DFT results

compound & case & method & quadrupolar coupling constant C_Q for nitrogen-14 [MHz] & Voronoi atomic spin population ρ [electrons] \\
\hline
wurtzite AlN & Li–Ga defect pair (Li_Al–Ga_Al), charge -1, spin 1/2, about Cs symmetry, nucleus: N with 3 Al at 1.88 to 1.89 Å and 1 Ga at 1.97 Å, 2.97 Å from the atom with the most spin & r2SCAN on HSE06 geometries & 1.14 & 0.047 \\